{"compound": "BaSrCu2S3", "space_group": "P212121", "method": "DFT-r2SCAN", "computed least direct gap [eV]": 1.61}
{"compound": "Al3BN4", "space_group": "Pmn21", "method": "DFT-r2SCAN", "magnetic moment [μB/atom]": 0.00}
{"compound": "Mg4Co2Pd5Sb4", "space_group": "P-42m", "system": "double counting: fixed, bands: r2scan, kelvin: 600", "method": "r2SCAN+DMFT at 600 K with a fixed double counting, paramagnetic", "paramagnet's gap by DMFT [eV]": 0.0, "paramagnet's largest lasting local moment along one axis by DMFT [μB]": 1.16, "largest instantaneous local moment along one axis by DMFT [μB]": 1.57}
{"compound": "iron vanadate (FeVO4)", "space_group": "Cc", "method": "r2SCAN+U", "largest altermagnetic splitting [eV]": 0.58, "mean altermagnetic splitting [eV]": 0.087, "lead of the best altermagnetic order over the best other [meV per magnetic atom]": 7.5}
{"compound": "Ag2TaSbO6", "space_group": "Fmmm", "method": "r2SCAN+rVV10", "formation energy [eV/atom]": -1.57}
{"compound": "MgFeRuSi", "space_group": "F-43m", "method": "DFT-r2SCAN", "shear modulus [GPa]": 63, "Young's modulus [GPa]": 168}
{"compound": "Mg15Ni7Al8O15", "space_group": "P4/mmm", "method": "DFT-r2SCAN", "computed band gap [eV]": 0.00}
{"compound": "V3Co2NiSi3", "space_group": "Amm2", "system": "double counting: fixed, bands: pbesol, kelvin: 600", "method": "PBEsol+DMFT at 600 K with a fixed double counting, paramagnetic", "paramagnet's gap by DMFT [eV]": 0.0, "mass enhancement by DMFT": 1.69, "electronic heat capacity coefficient γ by DMFT, per formula unit [mJ/(mol K²)]": 39.5, "paramagnet's largest lasting local moment along one axis by DMFT [μB]": 0.71, "largest instantaneous local moment along one axis by DMFT [μB]": 2.01}
{"compound": "Dy2MgS4", "space_group": "Fd-3m", "method": "DFT-PBEsol", "volume [Å³/atom]": 24.1}
{"compound": "ZrTa5C2", "space_group": "C2/m", "method": "DFT-r2SCAN", "formation energy [eV/atom]": -0.49}
{"compound": "Mg5B4", "space_group": "P-3m1", "method": "DFT-r2SCAN", "magnetic moment [μB/atom]": 0.00}
{"compound": "BiAuO(SO4)", "space_group": "P21/c", "method": "r2SCAN+rVV10", "density [g/cm³]": 7.30, "energy above competing phases [meV/atom]": 115, "cohesive energy [eV/atom]": 4.11}
{"compound": "SiPN3", "space_group": "Cc", "method": "diffusion Monte Carlo on cohesion (with LDA's fixed nodes, against r2SCAN)", "correction by diffusion Monte Carlo to the cohesive energy [eV per atom]": 0.04}
{"compound": "CuOs2O6", "space_group": "P42/mnm", "method": "r2SCAN+U", "density [g/cm³]": 9.41, "energy above competing phases [meV/atom]": -15, "states at Fermi level [per eV per atom]": 0.31}
{"compound": "Cu2NiO3", "space_group": "Pmmn", "method": "r2SCAN+U+rVV10", "magnetic moment [μB/atom]": 0.00}
{"compound": "CoTa2O7", "space_group": "C222", "method": "r2SCAN+U+rVV10", "volume [Å³/atom]": 12.6}